YAgSe2 (space group I41md) by HSEsol → enthalpy of formation -1.40 eV/atom
PuOF2 (space group P63/mmc, #194) by r2SCAN+rVV10 → enthalpy of formation -3.75 eV/atom
RbKFe2Se4 (space group C2) by r2SCAN → enthalpy of formation -0.94 eV/atom
Mn2SiO4 (space group I-42m) by r2SCAN → enthalpy of formation -2.40 eV/atom [measured: Mn2SiO4 (Pnma): formation enthalpy -1730.5 kJ/mol (298 K)]
Ca4Ni2RuC5 (space group C2/m) by r2SCAN → enthalpy of formation -0.20 eV/atom
Cs3PbO3I (space group P63/m, #176) by r2SCAN → enthalpy of formation -1.42 eV/atom
Y4Ge2BrCl3 (space group R3m, #160) by HSEsol → enthalpy of formation -1.81 eV/atom
Sr2SiH (space group P21/m) by r2SCAN → enthalpy of formation -0.43 eV/atom
barium thorium arsenide Ba2ThAs2 (space group R-3m, #166) by r2SCAN+rVV10 → enthalpy of formation -1.29 eV/atom
rubidium potassium lutetium bromide Rb2KLuBr6 (space group P21/c, #14) by r2SCAN+rVV10 → enthalpy of formation -2.06 eV/atom
K2CuTaSe4 (space group Fddd) by HSE06 → enthalpy of formation -1.08 eV/atom
cesium lutetium indium chloride Cs2LuInCl6 (space group I4/m, #87) by r2SCAN+rVV10 → enthalpy of formation -2.24 eV/atom